monoclinic BaBiO$_3$ (No. 12); r2SCAN; density ρ: 7.90 g/cm^3; E$_{compound}$ − E$_{competing}$ phases: -21 meV atom⁻¹; cohesive energy: 4.56 eV per atom [experiment: BaBiO3 (orthorhombic): density = 7.88 g/cm³]
Cu$_4$Zn$_3$Ga$_2$ (No. 166); r2SCAN; density ρ: 7.98 g/cm^3; E$_{compound}$ − E$_{competing}$ phases: 23 meV atom⁻¹; cohesive energy: 2.95 eV per atom; density of states at the Fermi energy: 0.25 per eV per atom